Relaxed structures from a DFT study of these cases:
- an O vacancy with added NH near the interface of monoclinic HfO2(001) on amorphous SiO2
- an O vacancy near the interface of monoclinic HfO2(001) on amorphous SiO2

They can include metastable forms and reference structures, such as a clean host or a free molecule. Learned potentials proposed many of the starting structures, and made any amorphous part.

A periodic cell (HHf50NO177Si39, charge +1, net moment 1 μB), relaxed in HSE06:
268
Lattice="11.4649 0 0 0.1224 11.5557 0 0 0 26.6217" pbc="T T T"
O 10.51 1.83 0.115
O 0.541 4.077 0.058
O 2.897 8.639 0.098
O 7.959 8.833 0.107
O 3.466 11.322 0.099
O 1.198 6.734 0.219
O 6.179 4.143 0.315
O 2.803 2.296 0.521
O 9.655 5.297 0.527
O 0.61 9.308 0.518
O 7.473 0.261 0.627
Hf 5.708 11.402 0.67
O 5.477 7.014 0.766
Hf 3.567 6.78 0.949
Hf 10.02 9.013 0.973
Hf 0.803 2.232 1.221
Hf 7.78 4.487 1.25
Hf 9.143 0.786 1.409
Hf 4.745 3.189 1.385
Hf 0.148 5.584 1.582
Hf 2.427 10.099 1.553
Hf 6.844 7.994 1.674
O 1.215 0.314 1.788
O 8.334 2.687 1.829
O 3.64 4.901 1.768
O 5.876 9.733 1.894
O 10.653 7.353 2.013
O 5.493 1.455 2.371
O 10.152 10.692 2.415
O 0.931 3.778 2.546
O 7.768 6.17 2.466
O 3.308 8.36 2.576
O 10.846 1.746 2.747
O 8.64 8.671 2.724
O 6.329 4.023 2.833
O 1.698 6.271 2.825
O 3.877 10.965 2.789
O 3.565 2.852 3.231
O 10.343 5.112 3.229
O 8.164 0.556 3.291
O 1.271 9.737 3.278
O 5.915 7.585 3.496
Hf 0.241 0 3.654
Hf 7.171 2.291 3.684
Hf 2.648 4.619 3.688
Hf 9.519 6.968 3.705
Hf 4.864 9.351 3.742
Hf 3.997 1.055 4.027
Hf 1.795 7.932 4.126
Hf 8.698 10.303 4.1
Hf 10.883 3.353 4.151
Hf 6.342 5.692 4.168
O 1.963 0.793 4.418
O 8.882 3.028 4.526
O 4.347 5.393 4.485
O 6.687 10.033 4.467
O 11.252 7.558 4.574
O 5.888 1.318 5.044
O 1.329 3.638 5.104
O 8.24 5.933 5.119
O 10.576 10.552 5.066
O 3.671 8.25 5.165
O 11.18 1.467 5.347
O 6.633 3.782 5.392
O 2.093 6.078 5.416
O 8.982 8.387 5.377
O 4.407 10.72 5.352
O 3.625 2.05 5.907
O 1.395 8.972 5.926
O 8.316 11.313 5.936
O 10.524 4.399 5.95
O 5.984 6.601 6.053
Hf 1.624 1.743 6.277
Hf 8.513 4.06 6.339
Hf 10.886 8.628 6.334
Hf 6.316 10.97 6.285
Hf 3.96 6.365 6.364
Hf 9.94 0.422 6.72
Hf 5.348 2.757 6.711
Hf 3.141 9.656 6.737
Hf 0.798 5.071 6.77
Hf 7.725 7.357 6.777
O 2.163 11.442 7.042
O 4.396 4.54 7.143
O 6.751 9.134 7.11
O 9.032 2.253 7.172
O 11.347 6.864 7.244
O 6.253 1.058 7.668
O 1.673 3.369 7.712
O 10.916 10.277 7.672
O 8.598 5.671 7.763
O 4.037 7.964 7.777
O 4.824 10.527 7.929
O 0.14 1.291 7.958
O 7.06 3.631 7.997
O 2.477 5.928 8.039
O 9.384 8.203 8.038
O 8.871 0.083 8.545
O 4.314 2.435 8.537
O 2.043 9.299 8.516
O 11.158 4.709 8.604
O 6.699 7.05 8.686
Hf 7.951 1.875 8.907
Hf 5.715 8.822 8.938
Hf 1.131 11.107 8.865
Hf 3.355 4.213 8.957
Hf 10.247 6.514 9.043
Hf 4.761 0.599 9.265
Hf 0.184 2.911 9.359
Hf 7.125 5.219 9.419
Hf 2.547 7.549 9.435
Hf 9.426 9.824 9.364
O 2.758 0.255 9.648
O 7.436 9.568 9.739
O 5.127 4.899 9.863
O 0.552 7.112 9.938
O 9.678 2.354 9.964
O 6.632 0.849 10.267
O 2.041 3.194 10.292
O 11.305 10.155 10.258
O 8.979 5.414 10.379
O 4.448 7.755 10.399
O 0.531 1.033 10.532
O 7.377 3.306 10.53
O 5.175 10.239 10.516
O 2.865 5.605 10.62
O 9.738 7.945 10.735
O 4.36 1.627 11.049
O 2.128 8.841 11.117
O 11.264 3.912 11.224
O 9.024 10.951 11.178
Hf 2.407 1.21 11.48
O 6.739 6.13 11.532
Hf 9.223 3.672 11.595
Hf 4.738 5.915 11.624
Hf 7.085 10.486 11.615
Hf 0.175 8.219 11.653
Hf 10.619 0.187 11.758
Hf 6.16 2.225 11.796
Hf 3.886 9.467 11.895
Hf 1.57 4.591 12.002
O 3.017 11.132 12.344
Hf 8.426 7.053 12.396
O 7.534 8.779 12.369
O 4.997 3.858 12.478
O 1.481 6.839 12.515
O 10.719 9.872 12.691
O 2.537 2.873 12.83
O 7.268 0.729 12.877
N 9.748 1.816 12.958
O 3.995 7.717 13.009
O 0.631 0.56 13.139
O 7.564 3.135 13.063
O 9.363 4.997 13.084
O 5.481 10.541 13.073
O 10.537 7.106 13.172
O 3.295 5.379 13.26
Si 3.988 3.112 13.538
O 4.775 1.605 13.588
H 10.511 2.103 13.566
O 0.476 4.766 13.63
Si 2.714 6.864 13.565
Si 8.216 1.797 13.726
Si 10.618 5.611 13.934
Si 5.014 0.064 14.231
O 1.397 9.731 14.165
O 8.088 6.958 14.362
Si 0.749 11.236 14.478
O 2.215 7.364 15.019
O 3.878 11.024 15.011
O 3.86 3.505 15.05
O 10.713 10.982 15.057
O 8.112 1.755 15.341
O 6.089 0.261 15.401
O 10.445 5.41 15.531
Si 1.513 8.743 15.489
O 8.889 9.117 15.644
O 1.474 0.349 15.682
Si 8.188 7.643 15.8
O 11.454 8.622 15.972
Si 10.289 9.763 16.064
Si 6.814 1.392 16.29
Si 2.878 11.084 16.26
O 6.719 7.804 16.422
O 5.901 2.719 16.507
Si 4.515 3.566 16.514
O 2.408 9.556 16.569
O 4.697 5.136 16.8
O 8.996 6.849 16.982
Si 10.249 5.84 17.079
O 3.377 0.28 17.522
O 3.408 2.931 17.491
O 10.248 10.356 17.54
O 0.12 6.585 17.6
O 7.15 0.756 17.73
O 4.529 7.699 17.663
Si 6.043 8.293 17.79
O 6.284 9.879 17.861
Si 4.156 6.143 17.952
O 2.579 5.99 18.135
O 10.026 4.653 18.198
Si 3.021 1.634 18.358
O 1.455 1.596 18.702
Si 6.991 11.045 18.732
Si 1.173 6.377 18.799
Si 10.03 10.572 19.117
O 6.624 7.682 19.184
O 4.94 5.66 19.274
O 8.428 10.643 19.374
O 10.671 0.367 19.533
O 3.957 1.678 19.65
O 1.326 7.728 19.647
Si 10.701 4.368 19.68
O 0.629 5.188 19.74
Si 0.352 1.44 19.884
O 10.725 9.363 19.94
O 5.915 11.336 19.894
O 11.027 2.829 19.981
Si 6.118 6.425 20.062
O 7.356 5.442 20.315
Si 0.711 8.918 20.519
O 1.786 10.139 20.471
Si 4.795 0.769 20.682
O 9.768 4.846 20.909
O 1.161 1.006 21.237
O 5.809 1.726 21.477
Si 8.308 4.998 21.542
O 5.458 6.827 21.493
O 3.655 -0.001 21.568
Si 2.177 11.241 21.609
O 5.22 4.2 21.996
O 7.737 3.577 22.131
O 0.546 8.472 22.068
Si 6.236 2.992 22.358
Si 5.035 5.704 22.578
O 8.289 6.174 22.679
O 1.711 10.601 23.042
O 3.545 5.827 23.12
Si 0.751 9.32 23.426
O 6.056 2.447 23.881
O 6.006 5.84 23.863
Si 7.405 6.6 23.984
O 10.783 9.793 23.977
O 7.14 8.164 24.249
O 10.153 0.687 24.341
O 11.239 2.977 24.425
O 1.726 4.649 24.371
O 8.293 10.413 24.505
O 3.537 1.423 24.592
Si 3.23 5.158 24.567
O 1.352 8.396 24.605
O 10.733 5.497 24.762
Si 9.819 10.759 24.813
Si 4.818 2.417 24.894
O 4.162 3.879 24.936
Si 0.344 4.346 25.068
Si 11.106 1.606 25.216
O 8.167 6.024 25.298
Si 7.293 9.404 25.292
O 1.144 1.081 25.695
O 3.459 6.197 25.724
O 5.962 10.185 25.721
Si 9.703 6.207 25.775
Si 2.781 1.093 25.988
O 10.163 7.71 26.022
Si 1.399 8.212 26.2
O 5.226 1.819 26.367
O 9.984 10.761 26.433

A periodic cell (HHf50NO177Si39, charge +1, net moment 1 μB), relaxed in HSE06:
268
Lattice="11.4649 0 0 0.1224 11.5557 0 0 0 26.6217" pbc="T T T"
O 0.526 4.085 0.048
O 10.491 1.839 0.102
O 2.881 8.648 0.087
O 7.942 8.847 0.103
O 3.449 11.328 0.092
O 1.189 6.738 0.216
O 6.148 4.154 0.306
O 2.78 2.303 0.513
O 9.635 5.298 0.528
O 0.591 9.31 0.51
O 7.453 0.269 0.618
O 5.468 7.021 0.746
Hf 5.687 11.412 0.666
Hf 3.559 6.789 0.927
Hf 10 9.02 0.966
Hf 0.781 2.239 1.213
Hf 7.751 4.496 1.24
Hf 9.123 0.796 1.398
Hf 4.718 3.199 1.382
Hf 2.406 10.105 1.545
Hf 0.129 5.591 1.578
Hf 6.825 8.002 1.669
O 1.193 0.32 1.777
O 8.307 2.695 1.814
O 3.614 4.915 1.757
O 5.853 9.738 1.885
O 10.631 7.359 2.005
O 5.469 1.461 2.363
O 10.128 10.699 2.399
O 0.909 3.782 2.538
O 7.746 6.175 2.462
O 3.285 8.362 2.563
O 10.821 1.754 2.735
O 8.618 8.676 2.718
O 6.303 4.031 2.824
O 1.665 6.276 2.83
O 3.855 10.97 2.782
O 3.542 2.862 3.224
O 10.328 5.123 3.23
O 8.143 0.564 3.282
O 1.25 9.745 3.271
O 5.888 7.588 3.484
Hf 0.216 0.006 3.643
Hf 7.147 2.299 3.674
Hf 2.623 4.628 3.683
Hf 9.497 6.974 3.701
Hf 4.837 9.354 3.734
Hf 3.973 1.062 4.018
Hf 10.861 3.36 4.144
Hf 1.77 7.938 4.12
Hf 8.669 10.308 4.089
Hf 6.32 5.699 4.164
O 1.939 0.801 4.407
O 8.858 3.045 4.506
O 4.324 5.401 4.478
O 6.657 10.035 4.459
O 11.227 7.572 4.565
O 5.865 1.322 5.035
O 10.546 10.56 5.044
O 1.308 3.646 5.1
O 8.219 5.938 5.118
O 3.645 8.257 5.156
O 11.155 1.474 5.333
O 4.38 10.727 5.345
O 6.608 3.785 5.383
O 2.069 6.083 5.414
O 8.955 8.391 5.374
O 3.601 2.056 5.898
O 1.369 8.975 5.924
O 8.284 11.307 5.924
O 10.503 4.388 5.956
O 5.963 6.608 6.047
Hf 1.6 1.751 6.266
Hf 8.489 4.064 6.33
Hf 10.858 8.631 6.33
Hf 6.288 10.969 6.281
Hf 3.936 6.373 6.356
Hf 9.906 0.431 6.695
Hf 5.328 2.753 6.698
Hf 3.112 9.668 6.73
Hf 0.777 5.074 6.773
Hf 7.705 7.357 6.78
O 2.132 11.454 7.034
O 8.97 2.243 7.131
O 4.38 4.543 7.133
O 6.725 9.134 7.107
O 11.312 6.859 7.229
O 10.88 10.295 7.64
O 6.219 1.06 7.66
O 1.659 3.366 7.714
O 8.577 5.663 7.771
O 4.007 7.972 7.763
O 0.105 1.312 7.947
O 4.793 10.53 7.927
O 7.027 3.635 7.992
O 2.462 5.928 8.031
O 9.361 8.202 8.039
O 8.838 0.098 8.524
O 4.289 2.438 8.531
O 2.025 9.319 8.515
O 11.158 4.711 8.62
O 6.672 7.042 8.684
Hf 7.914 1.881 8.891
Hf 3.346 4.213 8.932
Hf 5.676 8.814 8.929
Hf 1.089 11.125 8.855
Hf 10.233 6.515 9.053
Hf 4.711 0.601 9.272
Hf 9.382 9.847 9.343
Hf 0.158 2.9 9.356
Hf 7.112 5.21 9.415
Hf 2.5 7.568 9.424
O 2.711 0.275 9.649
O 7.399 9.544 9.736
O 9.644 2.486 9.859
O 5.107 4.904 9.863
O 0.536 7.101 9.9
O 11.273 10.106 10.188
O 6.588 0.847 10.26
O 2.02 3.21 10.306
O 8.95 5.412 10.414
O 4.429 7.739 10.39
O 0.472 0.996 10.541
O 7.338 3.298 10.536
O 5.139 10.232 10.509
O 2.847 5.594 10.616
O 9.699 7.907 10.751
O 4.311 1.628 11.062
O 2.114 8.788 11.127
O 8.982 10.95 11.14
O 11.265 3.943 11.288
Hf 2.329 1.2 11.505
O 6.712 6.135 11.545
Hf 9.207 3.627 11.583
Hf 4.725 5.925 11.621
Hf 7.067 10.475 11.595
Hf 0.127 8.227 11.687
Hf 6.122 2.208 11.792
Hf 10.789 11.477 11.824
Hf 1.602 4.592 11.92
Hf 3.859 9.455 11.892
O 2.978 11.114 12.317
Hf 8.403 7.057 12.353
O 7.511 8.764 12.386
O 4.983 3.86 12.493
O 1.425 6.773 12.552
O 11.031 9.784 12.717
N 9.646 1.641 12.767
O 2.503 2.9 12.838
O 7.207 0.692 12.878
O 3.976 7.678 12.987
O 7.566 3.086 13.059
O 9.353 4.884 13.137
O 5.443 10.523 13.073
O 0.659 0.662 13.178
O 10.504 7.03 13.188
O 3.246 5.355 13.273
Si 3.967 3.107 13.54
O 4.75 1.601 13.593
Si 2.688 6.855 13.57
Si 8.201 1.734 13.709
O 0.456 4.736 13.787
Si 10.475 5.618 14.011
Si 5.012 0.055 14.234
O 1.587 9.823 14.277
O 8.17 6.91 14.373
Si 0.806 11.275 14.485
H 0.68 4.211 14.561
O 2.246 7.386 15.033
O 3.811 3.482 15.061
O 3.901 11.049 15.065
O 10.768 11.014 15.072
O 8.146 1.726 15.326
O 6.121 0.253 15.376
Si 1.592 8.79 15.537
O 10.431 5.335 15.601
O 8.95 9.116 15.595
O 1.499 0.399 15.73
Si 8.237 7.66 15.784
O 11.515 8.641 15.97
Si 10.343 9.777 16.04
Si 6.832 1.384 16.27
Si 2.889 11.11 16.306
O 6.766 7.827 16.399
O 5.918 2.72 16.454
Si 4.53 3.564 16.499
O 2.452 9.577 16.672
O 4.71 5.141 16.755
O 9.037 6.885 16.993
Si 10.251 5.846 17.144
O 3.451 2.958 17.521
O 10.245 10.34 17.529
O 3.406 0.31 17.564
O 0.161 6.552 17.598
O 4.575 7.689 17.646
O 7.153 0.768 17.72
Si 6.084 8.292 17.776
Si 4.197 6.135 17.933
O 6.317 9.878 17.865
O 2.621 5.99 18.154
O 10.015 4.68 18.27
Si 3.051 1.664 18.389
O 1.48 1.653 18.722
Si 7.008 11.058 18.73
Si 1.209 6.371 18.813
Si 10.049 10.584 19.101
O 5.007 5.629 19.23
O 6.667 7.667 19.165
O 8.449 10.675 19.375
O 10.706 0.377 19.503
O 1.337 7.73 19.645
O 3.976 1.712 19.69
Si 10.721 4.378 19.739
O 0.658 5.187 19.76
Si 0.372 1.452 19.891
O 10.741 9.377 19.932
O 5.924 11.349 19.885
O 11.033 2.834 20.018
Si 6.157 6.411 20.045
O 7.401 5.443 20.327
Si 0.723 8.926 20.514
O 1.806 10.138 20.471
Si 4.815 0.775 20.696
O 9.805 4.859 20.976
O 1.176 1.001 21.241
O 5.843 1.711 21.5
O 5.461 6.811 21.46
Si 8.327 5.007 21.576
Si 2.194 11.238 21.612
O 3.795 11.552 21.574
O 5.23 4.192 21.981
O 0.546 8.477 22.061
O 7.749 3.586 22.159
Si 6.247 2.993 22.37
Si 5.03 5.697 22.553
O 8.287 6.189 22.703
O 1.718 10.598 23.042
O 3.536 5.819 23.088
Si 0.745 9.325 23.42
O 5.988 5.845 23.847
O 6.048 2.464 23.895
Si 7.382 6.608 23.996
O 10.777 9.806 23.963
O 10.136 0.696 24.329
O 7.113 8.171 24.254
O 11.238 2.981 24.412
O 1.698 4.686 24.356
Si 3.212 5.173 24.545
O 8.281 10.414 24.492
O 3.522 1.429 24.586
O 1.333 8.393 24.599
O 10.696 5.492 24.758
Si 9.807 10.765 24.8
Si 4.797 2.429 24.892
O 4.13 3.886 24.921
Si 0.325 4.357 25.059
Si 11.092 1.612 25.205
O 8.133 6.03 25.316
Si 7.276 9.417 25.289
O 1.126 1.082 25.684
O 3.45 6.217 25.695
O 5.946 10.202 25.712
Si 9.677 6.208 25.777
Si 2.763 1.098 25.98
O 10.142 7.711 26.015
Si 1.383 8.215 26.194
O 5.201 1.83 26.365
O 9.97 10.767 26.419

A periodic cell (HHf50NO177Si39), relaxed in HSE06:
268
Lattice="11.4649 0 0 0.1224 11.5557 0 0 0 26.6217" pbc="T T T"
O 10.501 1.834 0.108
O 0.53 4.084 0.055
O 2.881 8.648 0.092
O 7.944 8.839 0.104
O 3.458 11.329 0.094
O 1.184 6.739 0.215
O 6.163 4.157 0.312
O 2.786 2.304 0.515
O 9.637 5.301 0.522
O 0.592 9.312 0.514
O 7.459 0.264 0.621
Hf 5.692 11.41 0.68
O 5.459 7.024 0.756
Hf 3.551 6.788 0.95
Hf 10.002 9.019 0.974
Hf 0.788 2.237 1.224
Hf 7.763 4.492 1.252
Hf 9.127 0.793 1.408
Hf 4.731 3.199 1.393
Hf 0.133 5.59 1.586
Hf 2.411 10.104 1.554
Hf 6.825 7.997 1.676
O 1.2 0.32 1.78
O 8.316 2.689 1.817
O 3.623 4.909 1.762
O 5.859 9.737 1.889
O 10.633 7.357 2.005
O 5.474 1.454 2.364
O 10.132 10.695 2.4
O 0.913 3.78 2.544
O 7.748 6.173 2.463
O 3.29 8.361 2.568
O 10.827 1.75 2.74
O 8.621 8.672 2.719
O 6.309 4.023 2.829
O 1.679 6.274 2.824
O 3.861 10.967 2.785
O 3.55 2.859 3.228
O 10.329 5.12 3.227
O 8.148 0.561 3.284
O 1.254 9.743 3.272
O 5.892 7.586 3.489
Hf 0.221 0.006 3.655
Hf 7.152 2.296 3.69
Hf 2.627 4.624 3.697
Hf 9.499 6.973 3.71
Hf 4.842 9.354 3.747
Hf 3.977 1.059 4.032
Hf 1.776 7.936 4.132
Hf 8.672 10.305 4.1
Hf 10.865 3.358 4.157
Hf 6.322 5.694 4.177
O 1.943 0.796 4.411
O 8.862 3.043 4.508
O 4.328 5.394 4.482
O 6.662 10.033 4.46
O 11.232 7.564 4.565
O 5.869 1.322 5.036
O 10.551 10.561 5.046
O 1.313 3.644 5.101
O 8.223 5.937 5.115
O 3.651 8.256 5.16
O 11.162 1.474 5.337
O 4.387 10.726 5.349
O 6.613 3.784 5.387
O 2.075 6.082 5.414
O 8.962 8.39 5.371
O 3.603 2.051 5.902
O 1.372 8.975 5.919
O 8.288 11.304 5.923
O 10.505 4.39 5.954
O 5.964 6.6 6.049
Hf 1.602 1.744 6.284
Hf 8.489 4.062 6.346
Hf 10.862 8.625 6.341
Hf 6.291 10.966 6.295
Hf 3.937 6.363 6.376
Hf 9.912 0.425 6.711
Hf 5.326 2.757 6.718
Hf 3.116 9.659 6.746
Hf 0.78 5.071 6.787
Hf 7.708 7.354 6.79
O 2.144 11.449 7.038
O 8.977 2.24 7.13
O 4.375 4.538 7.142
O 6.727 9.131 7.105
O 11.325 6.862 7.234
O 10.886 10.283 7.642
O 6.216 1.054 7.659
O 1.658 3.36 7.711
O 8.578 5.661 7.764
O 4.011 7.962 7.768
O 0.112 1.294 7.948
O 4.796 10.522 7.932
O 7.031 3.629 7.993
O 2.459 5.919 8.038
O 9.364 8.197 8.032
O 8.837 0.087 8.517
O 4.289 2.435 8.537
O 2.02 9.305 8.508
O 11.16 4.712 8.61
O 6.676 7.042 8.679
Hf 7.921 1.877 8.901
Hf 5.681 8.813 8.943
Hf 1.098 11.117 8.87
Hf 3.332 4.21 8.972
Hf 10.239 6.517 9.067
Hf 4.716 0.6 9.284
Hf 0.163 2.901 9.373
Hf 7.109 5.213 9.434
Hf 9.39 9.835 9.356
Hf 2.503 7.556 9.453
O 2.719 0.26 9.658
O 7.405 9.547 9.732
O 9.641 2.452 9.862
O 5.103 4.896 9.862
O 0.54 7.098 9.923
O 11.272 10.125 10.193
O 6.599 0.847 10.257
O 2.026 3.187 10.304
O 8.962 5.406 10.39
O 4.438 7.743 10.392
O 0.48 0.992 10.548
O 7.345 3.297 10.533
O 5.153 10.233 10.516
O 2.842 5.606 10.635
O 9.708 7.924 10.731
O 4.326 1.623 11.064
O 2.126 8.821 11.112
O 8.989 10.969 11.136
O 11.255 3.894 11.238
Hf 2.34 1.205 11.516
O 6.718 6.125 11.518
Hf 9.215 3.626 11.59
Hf 4.717 5.918 11.629
Hf 7.08 10.472 11.607
Hf 0.13 8.239 11.711
Hf 6.139 2.204 11.799
Hf 10.777 11.513 11.825
Hf 3.869 9.457 11.899
Hf 1.556 4.594 12.022
O 3.032 11.13 12.334
Hf 8.418 7.033 12.377
O 7.538 8.768 12.371
O 5.002 3.857 12.487
O 1.468 6.858 12.584
O 11.047 9.825 12.716
O 2.536 2.886 12.838
O 7.247 0.698 12.877
N 9.748 1.734 12.904
O 7.575 3.093 13.05
O 4.011 7.697 13.003
O 9.341 4.95 13.084
O 5.476 10.525 13.084
O 0.716 0.633 13.166
O 10.492 7.063 13.175
O 3.29 5.377 13.276
H 10.533 2.007 13.49
Si 3.989 3.109 13.54
O 4.779 1.603 13.598
O 0.459 4.749 13.645
Si 2.725 6.869 13.596
Si 8.237 1.752 13.698
Si 10.585 5.574 13.932
Si 5.036 0.06 14.236
O 1.623 9.788 14.273
O 8.07 6.929 14.357
Si 0.841 11.24 14.466
O 3.864 3.497 15.057
O 2.316 7.381 15.078
O 3.928 11.045 15.07
O 10.803 10.992 15.07
O 8.15 1.745 15.322
O 6.132 0.263 15.391
O 10.412 5.367 15.532
Si 1.634 8.776 15.551
O 8.984 9.082 15.57
O 1.516 0.376 15.718
Si 8.225 7.647 15.771
O 0.091 8.634 15.982
Si 10.367 9.751 16.026
Si 6.849 1.403 16.268
Si 2.911 11.111 16.304
O 6.769 7.863 16.415
O 5.938 2.736 16.482
Si 4.551 3.582 16.501
O 2.48 9.582 16.685
O 4.729 5.158 16.773
O 9.01 6.854 16.977
Si 10.245 5.823 17.071
O 3.466 2.977 17.521
O 10.233 10.307 17.52
O 3.415 0.326 17.562
O 0.133 6.548 17.577
O 4.568 7.708 17.65
O 7.171 0.782 17.722
Si 6.076 8.315 17.782
Si 4.182 6.155 17.929
O 6.298 9.901 17.878
O 2.605 6.009 18.131
O 10.014 4.652 18.21
Si 3.054 1.683 18.376
O 1.482 1.67 18.706
Si 7.01 11.078 18.727
Si 1.182 6.364 18.781
Si 10.045 10.576 19.085
O 6.647 7.691 19.179
O 4.964 5.663 19.252
O 8.448 10.68 19.374
O 10.713 0.369 19.463
O 1.304 7.713 19.637
O 3.965 1.726 19.69
Si 10.703 4.366 19.683
O 0.644 5.169 19.724
Si 0.366 1.452 19.862
O 10.728 9.381 19.942
O 5.932 11.377 19.889
O 11.013 2.825 19.998
Si 6.131 6.432 20.049
O 7.367 5.448 20.315
Si 0.71 8.914 20.509
O 1.803 10.12 20.463
Si 4.804 0.787 20.691
O 9.78 4.858 20.918
O 1.164 0.991 21.215
O 5.817 1.723 21.514
Si 8.316 5.011 21.545
O 5.455 6.829 21.476
Si 2.183 11.232 21.593
O 3.784 11.55 21.558
O 5.22 4.204 21.991
O 7.741 3.593 22.141
O 0.544 8.47 22.06
Si 6.24 3.005 22.372
Si 5.03 5.71 22.565
O 8.288 6.192 22.676
O 1.711 10.599 23.029
O 3.539 5.834 23.108
Si 0.744 9.324 23.416
O 6 5.851 23.849
O 6.059 2.477 23.901
Si 7.397 6.614 23.98
O 10.774 9.805 23.957
O 7.124 8.177 24.246
O 10.142 0.695 24.334
O 11.238 2.981 24.421
O 1.711 4.67 24.364
O 8.283 10.418 24.497
O 3.533 1.436 24.591
Si 3.218 5.175 24.561
O 1.336 8.403 24.601
O 10.716 5.498 24.759
Si 9.81 10.764 24.804
Si 4.81 2.435 24.902
O 4.145 3.893 24.929
Si 0.334 4.354 25.067
Si 11.1 1.609 25.212
O 8.154 6.033 25.291
Si 7.279 9.416 25.293
O 1.136 1.078 25.68
O 3.446 6.217 25.713
O 5.95 10.2 25.716
Si 9.689 6.213 25.773
Si 2.772 1.1 25.984
O 10.149 7.716 26.012
Si 1.383 8.218 26.198
O 5.213 1.834 26.371
O 9.975 10.762 26.42
